DFT results

Compound & Case & Theory & Remark & Result \\
\hline
t-phase ZrO$_{2}$ (P42/nmc) with 12.5% Sc (cation-site basis) and 3.12% compensating O vacancies (O-site basis) & stress-free, Zr$_{28}$Sc$_{4}$O$_{62}$ SQS supercell, one configuration & DFT-HSE06 & not checked against measurements & calculated electronic band gap (counting any defect levels) 5.60 eV \\
TiO$_{2}$ in the rutile structure with Al on 2 of the Ti sites and 1 O site left vacant in 16 formula units & lowest arrangement found, (110) film at -2% biaxial strain, space group Fmm2 & HSE06 on r2SCAN+rVV10 geometries & not checked against measurements; the rutile cell can't hold a distortion that may lower it; for one orientation of the dopants & calculated electronic band gap 3.63 eV \\
t-phase Hf$_{0.5}$Zr$_{0.5}$O$_{2}$ (P42/nmc) with 12.5% Sc (cation-site basis) and 3.12% compensating O vacancies (O-site basis) & in-plane lattice fixed to the polar phase's (001) plane at -2% biaxial strain, most stable orientation of this phase, one Hf$_{14}$Zr$_{14}$Sc$_{4}$O$_{62}$ special quasirandom structure & r2SCAN+rVV10 & not checked against measurements & calculated electronic band gap (counting any defect levels) 4.55 eV \\
a 5-layer stack of MoS2 in AbA BcB CbC BcB CbC stacking & sites lettered from the bottom, anions in capitals & HSE06 on r2SCAN+rVV10 geometries & not checked against measurements & calculated electronic band gap 1.51 eV \\